the decomposition of surface-bound CH3 to surface-bound CH2 and hydrogen adatom on Rh(211) was studied in optB88-vdW//rev-vdW-DF2 (remark: not checked against measurements), where its ΔE of reaction with adsorbates at infinite separation equals -0.07 eV.
Al(CH3CH(CH2)CH3)2* + ScI3* → Al(CH3CH(CH2)CH3)2I* + ScI2* on the Al/Sc-terminated Al3Sc(111) surface was studied in RPBE//rev-vdW-DF2 (remark: this method puts whole depositions too far uphill; an adsorbate has partly split), where its ΔE of reaction with adsorbates at infinite separation equals 0.95 eV.
the decomposition of surface-bound NH2NH to surface-bound NH2N and hydrogen adatom on Mo(110) was studied in optB88-vdW//rev-vdW-DF2 (remark: not checked against measurements), where its ΔE of reaction with adsorbates at infinite separation equals -0.62 eV.
the reaction Al(C2H5)2(hfac)* → Al(C2H5)(hfac)* + C2H5* on Al-terminated θ-CuAl2(001) (hfac: hexafluoroacetylacetonate) was studied in r2SCAN+rVV10//rev-vdW-DF2 (remark: this method puts whole depositions too far uphill), where its ΔE of reaction with adsorbates at infinite separation equals -0.37 eV.
Within optB88-vdW//rev-vdW-DF2, the loss of one H atom from adsorbed CHC to the Ru(0001) surface, leaving C2* and H*, at a CO precoverage of 7.9 per nm² (lateral cell area: 1.02 nm²) (remark: not checked against measurements) is found to have a ΔE of reaction with adsorbates at infinite separation of 0.80 eV.
Within r2SCAN+rVV10//rev-vdW-DF2, the reaction cyclo[CCCH2CHCHCHCHCH]* → cyclo[CCCHCHCHCHCHCH]* + H* on Si-terminated IrSi(011) (axes b < a < c) (remark: not checked against measurements) is found to have a ΔE of reaction with adsorbates at infinite separation of 0.28 eV.
Within optB88-vdW//rev-vdW-DF2, the reaction Al(CH3CH(CH2)CH3)2(Me-amd)* → Al(CH3CH(CH2)CH3)(Me-amd)* + CH3CH(CH2)CH3* on Al/Ir-terminated IrAl(110) (Me-amd: N,N'-dimethylacetamidinate) (remark: this method puts whole depositions too far uphill) is found to have a ΔE of reaction with adsorbates at infinite separation of -0.55 eV.
the reaction Ir(EtCp)(chd)* + O* → Ir(cyclo[CH2CHCHCHCHCH])(EtCp)* + OH* on Ir(111) (chd: 1,3-cyclohexadiene) was studied in RPBE//rev-vdW-DF2 (remark: this method puts whole depositions too far uphill), where its ΔE of reaction with adsorbates at infinite separation equals -1.33 eV.